Computed values

- YGaO3 [R-3], R-3 order with 71% unlike pairs: RPBE (remark: doubtful: it includes the strain energy of another functional's geometry) E − E(R32 order, 71% unlike pairs) -39.19 meV per atom